## pristine (010) facet of Pnma NiSi (smallest lattice constant b), surface Ni atom (bonded to 4 Si, and to I of the adsorbate; 0.1 Å above the adsorbate-free surface's top heavy atom; one of 2 alike) beside intact adsorbed SiI4, coverage 0.89 per nm²
r2SCAN+rVV10 results
remark: the thin slab distorts; the surface is metastable, as it has a lower form; partly dissociated, with a bond stretched by over 18%; at best metastable, as a reacted form is lower
Ni-Si bond length (min): 2.22 Å
longest Ni–Si bond: 2.35 Å
bond length between surface Ni and adsorbate I: 2.60 Å